Sr2Co(SeO3)2Cl2 (P21/c) by r2SCAN+U -> distance to the next valence band of its spin 0.00 eV
radium cobalt molybdenum oxide Ra2CoMoO6 (Fm-3m, no. 225) by r2SCAN+U -> distance to the next valence band of its spin 0.01 eV
C26H32N4NiO4P2S4 (P-1) by r2SCAN+rVV10 -> distance to the next valence band of its spin 0.20 eV, distance to the valence top of the other spin 0.47 eV
MgMn(OH)2Cl2 (P3m1) by r2SCAN+U+rVV10 -> distance to the next valence band of its spin 0.00 eV
GdTa3O9 (P-1) by DFT-r2SCAN -> distance to the next valence band of its spin 0.02 eV
lithium bismuth nickel oxide Li4BiNiO6 (C2, no. 5) by r2SCAN+U -> distance to the next valence band of its spin 0.76 eV
silver aluminum chloride AgAlCl5 (C2/c, no. 15) by r2SCAN+rVV10 -> distance to the next valence band of its spin 0.00 eV
cesium lead plutonium oxide CsPb2PuO6 (R3, no. 146) by DFT-r2SCAN -> distance to the next valence band of its spin 0.01 eV
Rb(O2)4F6 (P-1) by r2SCAN+rVV10 -> distance to the next valence band of its spin 0.01 eV
perovskite YRuO3 by DFT-r2SCAN -> distance to the next valence band of its spin 0.00 eV
calcium niobium molybdenum oxide Ca2NbMoO6 (P21/c, no. 14) by r2SCAN+U -> distance to the next valence band of its spin 0.16 eV
vanadium iodide VI2 (R-3m, no. 166) by r2SCAN+U+rVV10 -> distance to the next valence band of its spin 0.01 eV